Computed values

We ran r²SCAN on the Cu2 Fe1 Ni1(110) surface (P4mm) (3.5 Å film) and found that its magnetic moment is 0.95 μB/atom.